Formula; Space group; Theory; Remark; net spin moment [Bohr magnetons per atom]
trilithium hexafluorovanadate; Pna21, orthorhombic; r2SCAN+U; the magnetic order is undecided; 0.20
Fe2AuGaTe4; I-42m, tetragonal; r2SCAN+rVV10; -; 0.00
Hf2CuN; Cmcm, orthorhombic; DFT-r2SCAN; -; 0.00
iron arsenide sulfide; P21/c, monoclinic; DFT-r2SCAN; -; 0.00
CsLiY2S4; Cmcm, orthorhombic; r2SCAN+rVV10; -; 0.00
MgZn3S4; P-43m; DFT-r2SCAN; -; 0.00
cubic calcium titanium trioxide; Pm-3m, cubic; DFT-r2SCAN; -; 0.00
BaMg2Si2O7; C2/c; DFT-r2SCAN; -; 0.00